{"formula": "(10-11)-oriented Ag2PtMg6 surface", "sg": "P-3m1", "case": "14.7 Å thick layer", "xc": "r²SCAN", "electron work function [eV]": 3.39}
{"formula": "(11-20)-oriented BeSrSbH surface", "sg": "P3m1", "case": "4.2 Å thick layer", "xc": "LDA", "valence band maximum below the vacuum level [eV]": 4.54}
{"formula": "InZn2AgTe4", "sg": "I-42m", "case": "Au(Zn), on 1 of 8 sublattice sites", "xc": "HSE06", "calculated largest gap near E_F [eV]": 1.188, "calculated gap between the highest occupied and lowest unoccupied levels [eV]": 0.000}
{"formula": "AsP", "sg": "P2_1/m", "case": "2D sheet, 1L", "xc": "r²SCAN+D4", "energy of cleavage [J/m^2]": 0.23}
{"formula": "half-Heusler NiMgSb", "case": "Cd(Mg), dopant: Cd, 6.25%", "xc": "SG4", "DOS near E_F (about ±0.4 eV) [states/eV per atom]": 0.478}
{"formula": "(001)-oriented Pb2O3 surface", "sg": "Pnma", "case": "5.9 Å thick layer", "xc": "HSE06", "valence band maximum below the vacuum level [eV]": 5.90}
{"formula": "delafossite CuInO2", "sg": "R-3m", "case": "S substituting for O, 1 in 14", "xc": "r²SCAN", "calculated largest gap near E_F [eV]": 0.733, "calculated gap between the highest occupied and lowest unoccupied levels [eV]": 0.733}
{"formula": "Zr3Ge2", "sg": "P4/mbm", "case": "V(Zr) (q = 0) (6-fold site), 30-atom simulation cell", "xc": "r²SCAN", "mean outward displacement of first-shell atoms from the defect site [Å]": -0.027, "maximum atomic displacement in the host lattice [Å]": 0.084}
{"formula": "PdPtMg2", "sg": "Cmmm", "case": "Pd(Pt) (q = 0), 32-atom simulation cell, with respect to the elemental phases", "xc": "PBEsol", "ΔE_f [eV]": 0.26}
{"formula": "Ir3Y2LaMg3", "sg": "Amm2", "xc": "r²SCAN", "E_f [eV atom⁻¹]": -0.69}
{"formula": "(101)-oriented Al5Cu4Ni surface", "sg": "P4/mmm", "case": "11.6 Å thick layer", "xc": "HSE06", "calculated energy gap [eV]": 0.00}
{"formula": "CuPd8", "case": "thin (110)-oriented layer, slab thickness ca. 12 Å, Miller indices {100} referred to the underlying cubic lattice", "xc": "PBEsol", "cell parameter a [Å]": 3.848, "lattice constant b [Å]": 11.54, "avg. NN distance r_NN [Å]": 2.665, "vertical distance between the top and bottom atoms [Å]": 9.506}
{"formula": "Ba4SSe3", "sg": "R-3m", "case": "(11-20) surface, 4.6 Å film", "xc": "SOGGA", "EA [eV]": 1.66}
{"formula": "Be3ZnSeTe3", "sg": "Pmm2", "xc": "r²SCAN", "E_f [eV atom⁻¹]": -0.56}
{"formula": "RuH", "sg": "Fm-3m", "xc": "LDA", "DOS near E_F (about ±0.2 eV) [states/eV per atom]": 0.570, "average v_F [10⁵ m/s]": 6.047}
{"formula": "(110)-oriented ordered Ta0.1Nb0.9 surface", "sg": "P4/mmm", "case": "6.9 Å thick layer", "xc": "HSE12s", "electron work function [eV]": 4.74}